DFT results

With vdW-DF3-opt2, we obtain for the (0001) surface of Y4Ru2Ag (R-3m) (7.7 Å film) (remark: doubtful: it includes the strain energy of another functional's geometry) an E$_{surf}$ of 1.14 J m⁻².

With HISS, we obtain for the monoclinic Na$_{5}$InS$_{4}$(100) surface (P2$_{1}$/m) (13.4 Å film) a conduction band minimum below the vacuum level of 1.82 eV.

With DFT-r2SCAN, we obtain for the (100) surface of BaCaPt (P4/nmm) (11.8 Å film) a WF of 2.62 eV.

Calculations on the tetragonal V$_{5}$Mo$_{3}$(110) surface (P4/mmm) (8.5 Å film) with HISS yield a WF of 4.80 eV.

With optB88-vdW, we obtain for Mo substituting for Zr (13-fold site) in Co2Zr3Si4 (C2/m) (1 in 9) (remark: doubtful: it includes the strain energy of another functional's geometry) a substitution energy E$_{sub}$ of 1.66 eV.

With DFT-r2SCAN, we obtain for the (100) surface of La3Co2Si2N3 (I4/mmm) (5.7 Å film) a WF of 2.93 eV.

With DFT-HSE06, we obtain for the tetragonal BaYCo$_{4}$P$_{4}$(101) surface (P4/mmm) (3.5 Å film) an electronic density of states near the Fermi level (within about 0.2 eV) of 0.161 states/eV per atom, a spin polarization around the Fermi energy of 95.12 % and a highest spin magnetic moment among all atomic sites of 1.406 μ_B.

Calculations on a vanadium-on-Mo substitution (site 2 of 3) in rhombohedral Ti$_{2}$Mo$_{5}$ (R$\bar{3}$m) (1 in 20) with DFT-PBEsol yield an electronic density of states near the Fermi level (within about 0.4 eV) of 0.833 states/eV per atom.

With AM05, we obtain for Nb2W2CN3 (P3m1) (remark: doubtful: it includes the strain energy of another functional's geometry) an enthalpy of formation of -0.72 eV atom⁻¹.

With DFT-r2SCAN, we obtain for a neutral Cu-on-In antisite (CuIn) in cubic Cu$_{4}$InSb (F$\bar{4}$3m) (24-atom cell, from the pure elements) (remark: doubtful) an E$_{f}$ of -0.01 eV.

With MACE-MPA-0 (machine-learned potential), we obtain for Mg4PdAl (I422) a lowest Γ-point phonon frequency excluding acoustic modes (imaginary reported as negative) of 105.6 cm-1.

Calculations on rhombohedral LiFePb$_{2}$O$_{6}$ (R3) with DFT-r2SCAN (remark: doubtful: the run may have ended in a false, metastable or unconverged electronic or spin state) yield an enthalpy of formation of -1.33 eV atom⁻¹.

With DFT-HSE06, we obtain for the (010) surface of PtSn2 (P21/c) (13.1 Å film) a WF of 4.18 eV.

With DFT-HSE06, we obtain for tetragonal Mg$_{2}$ZnO$_{3}$ (P4/nmm) a unit-cell edge length a of 2.990 Å, a c of 12.70 Å, a ρ$_{calc}$ of 4.739 g cm⁻³, a ⟨d$_{NN}$⟩ of 2.098 Å and a smallest interatomic separation of 2.087 Å.

With DD-PBE0, we obtain for a neutral Mo-on-Te antisite (MoTe) (next to 3 Mo) in orthorhombic WMo$_{3}$S$_{4}$Te$_{4}$ (Pmm2) (24-atom cell) a computed E$_{LUMO}$ − E$_{HOMO}$ of 0.044 eV, a net spin magnetisation per cell of 2 μ_B and a highest spin magnetic moment among all atomic sites of 1.574 μ_B.

Calculations on D88 pentatitanium trisilicide with r2SCAN-L yield an electronic density of states near the Fermi level (within about 0.4 eV) of 0.701 states/eV per atom.